Computed values

N-site-doped GaN (P63mc, [S]/([S]+[N]) = 2.78%, N_S = 1.2×10²¹ cm⁻³) (neutral dopants in a periodic supercell, undoped r2SCAN lattice parameters, without SOC) was studied in r2SCAN meta-GGA (remark: the same calculation in HSE06 missed its lab check), where its Burstein–Moss shift of the undoped host at the same electron concentration in the rigid-band approximation equals 1.526 eV, its optical effective mass for the same electron doping modeled by a rigid Fermi-level shift in the undoped host equals 0.463 mₑ and its unscreened plasmon energy of the undoped host at matched electron density in the rigid-band approximation (RBA) equals 1.91 eV. Within transition-state theory on optB88-vdW//r2SCAN+rVV10, trimethylaluminium adsorbed on clean (0001) facet of Co (cell footprint 0.84 nm²) (remark: not checked against measurements; a lower, reacted state exists; the adsorbed molecule has a nearly broken bond) is found to have an Arrhenius Ea for molecular desorption at 250 °C of 1.22 eV, a lg(k_des/s⁻¹), molecular desorption, T = 150 °C of 3.3, a lg(k_des/s⁻¹), molecular desorption, T = 250 °C of 6.1, a lg(k_des/s⁻¹), molecular desorption, T = 350 °C of 8.0 and a lg(k_des/s⁻¹), molecular desorption, T = 450 °C of 9.3. wurtzite AlN doped with Hf (6.25% of cation sites), charge-compensated by cation vacancies (2.08% of cation sites) (zero pressure, one Al44Hf3N48 SQS, single-domain state) was studied in HSE06 hybrid DFT (remark: not checked against measurements), where its e33 piezoelectric coefficient equals 1.73 C/m², its e31 piezoelectric coefficient equals -0.57 C/m², its e15 piezoelectric coefficient equals -0.32 C/m² and its clamped-film piezoelectric coefficient e31,f equals -1.17 C/m². Within HSE06 (partly with r2SCAN force constants) + T-matrix and Boltzmann transport, bromine on a lattice site in c-silicon (1×10²⁰ cm⁻³ of defects in the +1 charge state, neglecting phonon-carrier scattering) (remark: the same calculation in r2SCAN missed its lab check on dopants that give free carriers; rough, as its electronic state depends on the k-points) is found to have a relative reduction in κph (300 K) of 63 % and an added lattice thermal resistivity Δ(1/κL) at 300 K of 9.9 m K/kW. Within ωB97X-D3(BJ), an intermediate of the gas-phase ligand exchange WF6 + BH3 → WHF5 + BH2F (singlet, with both the old and the new bonds) is found to have a B-F bond distance (bond that forms during the reaction) of 1.49 Å and a Mayer bond order of the B–F bond formed in the reaction of 0.65. Within r2SCAN meta-GGA, ruthenium at the Σ13 (510)[001] symmetric tilt boundary of face-centered cubic Cu (1 solute atom per 0.98 nm²) (remark: only its sign was checked against measurements) is found to have a Rice-Wang embrittlement energy per solute atom, signed negative for embrittlers and positive for cohesion enhancers, solute not redistributed after cleavage of 0.83 eV and a change in work of separation per area, solute retained at the site exposed by cleavage of 0.14 J/m2. Within r2SCAN with spin–orbit coupling, TiRuGe (space group Ima2, no. 46) (r2SCAN cell and atomic positions, with b > a > c) is found to have an areal ballistic conductance for transport normal to the (001) plane of 0.133 ×10¹⁵ S/m², an areal ballistic conductance for transport normal to the (100) plane of 0.244 ×10¹⁵ S/m², an areal ballistic conductance for transport normal to the (010) plane of 0.101 ×10¹⁵ S/m², an areal ballistic conductance for transport normal to the (110) plane of 0.225 ×10¹⁵ S/m², an areal ballistic conductance for transport normal to the (101) plane of 0.198 ×10¹⁵ S/m² and an areal ballistic conductance for transport normal to the (011) plane of 0.134 ×10¹⁵ S/m². gaseous CH3CO (name: acetyl radical) was studied in binary-encounter-Bethe (BEB) theory on Hartree-Fock orbitals with an ωB97M-V threshold (remark: not checked against measurements), where its total ionization cross section at an incident electron energy of 70 eV equals 5.59 Å², its total ionization cross section at an incident electron energy of 100 eV equals 5.64 Å², its total ionization cross section at an incident electron energy of 200 eV equals 4.69 Å², its total ionization cross section at an incident electron energy of 500 eV equals 2.86 Å² and its total ionization cross section at an incident electron energy of 1000 eV equals 1.76 Å². Within r2SCAN meta-GGA, Pt5AlP (space group P4/mmm) (r2SCAN structure) is found to have a mean Fermi velocity vF of 7.58 ×10⁵ m/s. Within a collision-limit estimate on CCSD(T)//PBE0-D3(BJ), the gas-phase reaction Cd(OMe)2 → Cd(OMe) + OMe (remark: not checked against measurements) is found to have an upper-bound log10 k(p→∞) at 200 °C, with k in s⁻¹ of -12.3, an upper-bound log10 k(p→∞) at 300 °C, with k in s⁻¹ of -6.9 and an upper-bound log10 k(p→∞) at 400 °C, with k in s⁻¹ of -3.1. Within r2SCAN ΔSCF on r2SCAN+rVV10 geometries, a surface O atom (bonded to H and 2 Zr; donating an H bond to O; 0.3 Å below the adsorbate-free surface's top heavy atom) beside intact adsorbed HCOOH on hydroxylated (-111) face of monoclinic-phase ZrO2 bearing 4.5 bridging OH groups per square nanometer (adsorbed at a surface density of 0.75 × 10¹⁴ per cm²) (remark: its lab check passed, but had no case like this; at best metastable, as a reacted form is lower; a bond of the surface opens) is found to have a binding energy Eb of the oxygen 1s level with respect to the vacuum level of the surface without adsorbates (calibrated to one measured line) of 535.36 eV, an O 1s core-level shift with respect to the substrate line of 0.70 eV, an O 1s initial-state shift vs. the substrate line of -0.15 eV and a final-state relaxation term in BE(O 1s) − BE(substrate O 1s) of 0.85 eV. the gas-phase dissociation Ta(SiMe3)Cl4⁺ (rearranged) → TaCl4⁺ + SiMe3 was studied in ωB97M-V//ωB97X-D3(BJ) (remark: not checked against measurements), where its dissociation energy at 0 K equals 2.28 eV. the reaction Al(C2H5)(Cp)* → Al(Cp)* + C2H5* on Al-terminated RuAl(100) was studied in RPBE//rev-vdW-DF2, where its reaction barrier measured from the adsorbed reactant equals 0.30 eV. One Ne atom in C96H54 model of a-C:H at 36 at% H (site of lowest insertion energy in one supercell, nearest atom of the unperturbed glass 2.69 Å from its center, tightest contact Ne–H 2.70 Å) was studied in PBE0-D3(BJ) on r2SCAN+rVV10 geometries (remark: not checked against measurements; the glass is a bond-switching model), where its solution energy (relative to the free gas, negative if bound) equals -0.09 eV. one Mo atom on free-standing graphene with a divacancy (where it lands) was studied in r2SCAN+rVV10, where its Bader charge of Mo equals 1.38 e, its Mo magnetic moment (Hirshfeld) equals 1.71 μB, its total spin moment of the cell equals 2 μB and its nearest-neighbor Mo–C distance equals 2.08 Å. the gas-phase reaction YCl2 → YCl + Cl was studied in a collision-limit estimate on ωB97M(2)//PBE0-D3(BJ) (remark: not checked against measurements), where its upper-bound log10 k(p→∞) at 200 °C, with k in s⁻¹ equals -37.6, its upper-bound log10 k(p→∞) at 300 °C, with k in s⁻¹ equals -28.3 and its upper-bound log10 k(p→∞) at 400 °C, with k in s⁻¹ equals -21.9.